With RPBE + harmonic transition-state theory on rescaled r2SCAN geometries and vibrations, we obtain for Br<sub>i</sub> diffusion in zirconium mononitride (No. 225) (Br replacing N at rest, the N atom kicked out, gas reference HBr and H<sub>2</sub> at 1 bar each, dilute, no compounds formed) (remark: not checked against measurements; the small cell strains the interstitial, raising its energy; the small cell strains the saddle, raising its energy) a common logarithm of the permeability coefficient in atoms per metre per second at 100 °C of -144.8, a common logarithm of the permeability coefficient in atoms per metre per second at 400 °C of -72.9 and a common logarithm of the permeability coefficient in atoms per metre per second at 800 °C of -39.4.